According to HSE06 hybrid DFT, Cs2KPuO5 (space group Immm) has a computed smallest direct gap of 3.14 eV.